DFT results

We ran r2SCAN+rVV10 shifted to the HSE06 gap on monoclinic C6H7NS (space group Pc) and found that its optical absorption edge at 1 μm⁻¹ (direct transitions only) is 3.71 eV, its calculated E_onset − Eg is 0.05 eV, its optical absorption edge at 10 μm⁻¹ (direct transitions only) is 4.17 eV, its direct absorption coefficient at 589 nm is 0.00 per μm and its ideal solar cell efficiency η (thickness L = 0.5 μm, direct absorption) is 0.5 %.
We ran r2SCAN shifted to the HSE06 gap on trigonal LiTlCuF6 (space group P-31c) and found that its optical absorption edge at 1 μm⁻¹ (direct transitions only) is 3.26 eV, its calculated E_onset − Eg is 0.02 eV, its optical absorption edge at 10 μm⁻¹ (direct transitions only) is 4.53 eV, its direct absorption coefficient at 589 nm is 0.00 per μm and its ideal solar cell efficiency η (thickness L = 0.5 μm, direct absorption) is 2.1 %.
We ran r2SCAN+rVV10 shifted to the HSE06 gap on monoclinic C4H14ClErO9 (space group C2/c) (remark: 4f levels left out) and found that its optical absorption edge at 1 μm⁻¹ (direct transitions only) is 7.12 eV, its calculated E_onset − Eg is 0.17 eV, its optical absorption edge at 10 μm⁻¹ (direct transitions only) is 7.41 eV, its direct absorption coefficient at 589 nm is 0.00 per μm and its ideal solar cell efficiency η (thickness L = 0.5 μm, direct absorption) is 0.0 %.
When monoclinic La2CuPtO6 (space group C2/m) is calculated with r2SCAN shifted to the HSE06 gap, the optical absorption edge at 1 μm⁻¹ (direct transitions only) is 2.96 eV, the calculated E_onset − Eg is 0.13 eV, the optical absorption edge at 10 μm⁻¹ (direct transitions only) is 3.06 eV, the direct absorption coefficient at 589 nm is 0.00 per μm and the ideal solar cell efficiency η (thickness L = 0.5 μm, direct absorption) is 4.8 %.
When orthorhombic Ag2Zr(SeO3)2F2 (space group Cmce) is calculated with r2SCAN shifted to the HSE06 gap, the optical absorption edge at 1 μm⁻¹ (direct transitions only) is 4.56 eV, the calculated E_onset − Eg is 0.81 eV, the optical absorption edge at 10 μm⁻¹ (direct transitions only) is 5.16 eV, the direct absorption coefficient at 589 nm is 0.00 per μm and the ideal solar cell efficiency η (thickness L = 0.5 μm, direct absorption) is 0.0 %.
When rhombohedral K3Cr3TiO8 (space group R-3m) is calculated with r2SCAN+U shifted to the HSE06 gap, the optical absorption edge at 1 μm⁻¹ (direct transitions only) is 4.12 eV, the calculated E_onset − Eg is 0.22 eV, the optical absorption edge at 10 μm⁻¹ (direct transitions only) is 4.49 eV, the direct absorption coefficient at 589 nm is 0.00 per μm and the ideal solar cell efficiency η (thickness L = 0.5 μm, direct absorption) is 0.0 %.
When SrB2S4 (space group I4/m) is calculated with r2SCAN shifted to the HSE06 gap, the optical absorption edge at 1 μm⁻¹ (direct transitions only) is 4.01 eV, the calculated E_onset − Eg is 0.21 eV, the optical absorption edge at 10 μm⁻¹ (direct transitions only) is 4.56 eV, the direct absorption coefficient at 589 nm is 0.00 per μm and the ideal solar cell efficiency η (thickness L = 0.5 μm, direct absorption) is 0.1 %.
When orthorhombic ScSnF5 (space group Immm) is calculated with r2SCAN shifted to the HSE06 gap, the optical absorption edge at 1 μm⁻¹ (direct transitions only) is 5.13 eV, the calculated E_onset − Eg is 0.89 eV, the optical absorption edge at 10 μm⁻¹ (direct transitions only) is 5.49 eV, the direct absorption coefficient at 589 nm is 0.00 per μm and the ideal solar cell efficiency η (thickness L = 0.5 μm, direct absorption) is 0.0 %.
When tetragonal CsRb2MnBr5 (space group I4/mcm) is calculated with r2SCAN+U+rVV10 shifted to the HSE06 gap, the optical absorption edge at 1 μm⁻¹ (direct transitions only) is 5.03 eV, the calculated E_onset − Eg is 0.11 eV, the optical absorption edge at 10 μm⁻¹ (direct transitions only) is 5.24 eV, the direct absorption coefficient at 589 nm is 0.00 per μm and the ideal solar cell efficiency η (thickness L = 0.5 μm, direct absorption) is 0.0 %.
When C8H16LiNO (space group P-1) is calculated with r2SCAN+rVV10 shifted to the HSE06 gap, the optical absorption edge at 1 μm⁻¹ (direct transitions only) is 4.02 eV, the calculated E_onset − Eg is 0.13 eV, the optical absorption edge at 10 μm⁻¹ (direct transitions only) is 4.19 eV, the direct absorption coefficient at 589 nm is 0.00 per μm and the ideal solar cell efficiency η (thickness L = 0.5 μm, direct absorption) is 0.0 %.
When monoclinic CdInF5 (space group C2/c) is calculated with r2SCAN shifted to the HSE06 gap, the optical absorption edge at 1 μm⁻¹ (direct transitions only) is 6.26 eV, the calculated E_onset − Eg is 0.86 eV, the optical absorption edge at 10 μm⁻¹ (direct transitions only) is 7.11 eV, the direct absorption coefficient at 589 nm is 0.00 per μm and the ideal solar cell efficiency η (thickness L = 0.5 μm, direct absorption) is 0.0 %.
We ran r2SCAN shifted to the HSE06 gap on orthorhombic Na2HBO2 (space group Cmcm) and found that its optical absorption edge at 1 μm⁻¹ (direct transitions only) is 6.25 eV, its calculated E_onset − Eg is 0.07 eV, its optical absorption edge at 10 μm⁻¹ (direct transitions only) is 6.43 eV, its direct absorption coefficient at 589 nm is 0.00 per μm and its ideal solar cell efficiency η (thickness L = 0.5 μm, direct absorption) is 0.0 %.
When tetragonal LiAgBr2 (space group P-4m2) is calculated with r2SCAN+rVV10 shifted to the HSE06 gap, the optical absorption edge at 1 μm⁻¹ (direct transitions only) is 3.72 eV, the calculated E_onset − Eg is 0.04 eV, the optical absorption edge at 10 μm⁻¹ (direct transitions only) is 5.21 eV, the direct absorption coefficient at 589 nm is 0.00 per μm and the ideal solar cell efficiency η (thickness L = 0.5 μm, direct absorption) is 0.5 %.
We ran r2SCAN+rVV10 shifted to the HSE06 gap on monoclinic NbCl5 (space group P2_1/c) and found that its optical absorption edge at 1 μm⁻¹ (direct transitions only) is 3.50 eV, its calculated E_onset − Eg is 0.06 eV, its optical absorption edge at 10 μm⁻¹ (direct transitions only) is 3.70 eV, its direct absorption coefficient at 589 nm is 0.00 per μm and its ideal solar cell efficiency η (thickness L = 0.5 μm, direct absorption) is 1.3 %.
We ran r2SCAN shifted to the HSE06 gap+SOC on hexagonal SrBi2O(BO3)2 (space group P6_3/m) and found that its optical absorption edge at 1 μm⁻¹ (direct transitions only) is 3.41 eV, its calculated E_onset − Eg is 0.02 eV, its optical absorption edge at 10 μm⁻¹ (direct transitions only) is 3.49 eV, its direct absorption coefficient at 589 nm is 0.00 per μm and its ideal solar cell efficiency η (thickness L = 0.5 μm, direct absorption) is 1.6 %.
When PbFCl-type CaHBr is calculated with r2SCAN+rVV10 shifted to the HSE06 gap, the optical absorption edge at 1 μm⁻¹ (direct transitions only) is 5.39 eV, the calculated E_onset − Eg is 0.20 eV, the optical absorption edge at 10 μm⁻¹ (direct transitions only) is 5.83 eV, the direct absorption coefficient at 589 nm is 0.00 per μm and the ideal solar cell efficiency η (thickness L = 0.5 μm, direct absorption) is 0.0 %.